DFT results

Task: estimate the r²SCAN result for a (10-10)-oriented surface of trigonal BaAg2MgV2O8 [P-3] (terminated by O (out of AgVO2), with AgVO (out of AgVO2) and O beneath).
Answer: E_surf 0.8 J m-2

Task: estimate the r²SCAN+rVV10 result for a (010)-oriented surface of orthorhombic ordered GeSe0.5S0.5 [Pmc21] (Ge-terminated, with S beneath).
Answer: E_surf 0.3 J m-2

Q: What does r²SCAN+rVV10 give for a (112)-oriented surface of triclinic C16H12MnN2O4 [P-1] (terminated by H (out of CH), with O (out of OH2), N, half a plane of C, H, 2 H (out of OH2), C (out of CH) and C beneath)?
A: The E_surf is 0.3 J m-2.

Q: What does r²SCAN give for a (100)-oriented surface of orthorhombic ordered Hf0.5Zr0.5O2 [Cmmm] (O-terminated, with HfZrO2 beneath)?
A: The E_surf is 1.2 J m-2.

Task: estimate the r²SCAN result for a (111)-oriented surface of rock-salt CeN (terminated by half a plane of N, with Ce beneath).
Answer: E_surf 1.7 J m-2

Task: estimate the r²SCAN result for a (001)-oriented surface of orthorhombic SrMgPt [Pnma] (Sr-terminated, with Pt beneath).
Answer: E_surf 0.8 J m-2

Q: What does r²SCAN+rVV10 give for a (110)-oriented surface of tetragonal Ba2ZrS4 [I4/mmm] (terminated by half a plane of S, with Ba2ZrS2 beneath)?
A: The E_surf is 0.6 J m-2.

Task: estimate the r²SCAN result for a (001)-oriented surface of tetragonal ErMn2Si2 [I4/mmm] (terminated by half a plane of Er, with Si beneath).
Answer: E_surf 2.0 J m-2

Q: What does r²SCAN give for a (100)-oriented surface of Heusler Ru2CrSn (terminated by half a plane of Ru, with CrSn beneath)?
A: The E_surf is 2.8 J m-2.

Task: estimate the r²SCAN result for a (111)-oriented surface of Heusler ScNi2Sn (terminated by half a plane of Sc, with Ni beneath).
Answer: E_surf 1.8 J m-2

Q: What does r²SCAN+rVV10 give for the (10-1) surface of Sr3Ga2As4 [C2/c] (ending in Ga over As)?
A: The E_surf is 0.6 J m-2.

Q: What does r²SCAN give for a (001)-oriented surface of tetragonal Ba4Ti3O10 [I4/mmm] (BaO-terminated, with TiO2 beneath)?
A: The E_surf is 0.4 J m-2.

Q: What does r²SCAN+rVV10 give for a (10-10)-oriented surface of hexagonal Tm6CoBi2 [P-62m] (Tm-terminated, with Bi beneath)?
A: The E_surf is 1.1 J m-2.

Q: What does r²SCAN+U give for the (110) surface of NiTi2O5 [Cmcm] (ending in 2 O over O)?
A: The E_surf is 0.8 J m-2.

Q: What does r²SCAN give for the (100) surface of La2HfVN5 [Cmc21] (ending in La2HfVN5 over La2HfVN5)?
A: The E_surf is 1.9 J m-2.

Task: estimate the r²SCAN result for a (011)-oriented surface of orthorhombic TaVO5 [Pnma] (O-terminated, with half a plane of O and V beneath).
Answer: E_surf 0.7 J m-2

Q: What does r²SCAN+rVV10 give for a (10-11)-oriented surface of hexagonal Sr5Bi3 [P63/mcm] (terminated by half a plane of Sr, with Bi beneath)?
A: The E_surf is 0.7 J m-2.

Task: estimate the r²SCAN result for the (111) surface of Ti6Ga2O [Fm-3m] (ending in half a plane of O over Ti3Ga).
Answer: E_surf 1.9 J m-2

Task: estimate the r²SCAN result for a (010)-oriented surface of monoclinic Sc5SeS5 [C2/m] (Sc5SeS5-terminated, with Sc5SeS5 beneath).
Answer: E_surf 0.5 J m-2

Q: What does r²SCAN give for a (102)-oriented surface of orthorhombic SrIrO4 [Pbcm] (O-terminated, with O and O beneath)?
A: The E_surf is 0.7 J m-2.

Task: estimate the r²SCAN result for the (010) surface of gamma-CuMoO4 [P-1] (ending in O over O, Cu, MoO and O).
Answer: E_surf 0.5 J m-2

Q: What does r²SCAN give for a (102)-oriented surface of orthorhombic Ti4ZnGa3 [Fmmm] (Ti4ZnGa3-terminated, with Ti4ZnGa3 beneath)?
A: The E_surf is 1.7 J m-2.

Task: estimate the r²SCAN result for a (100)-oriented surface of cubic CaIn2O4 [Fd-3m] (terminated by half a plane of Ca, with 2 O beneath).
Answer: E_surf 1.1 J m-2

Task: estimate the r²SCAN result for a (010)-oriented surface of krauskopfite (BaSi2O4(OH)2·2H2O) (terminated by H (out of O2H), with H, OH, O, H, SiOH, 2 O (out of O2H) and BaO beneath).
Answer: E_surf 0.3 J m-2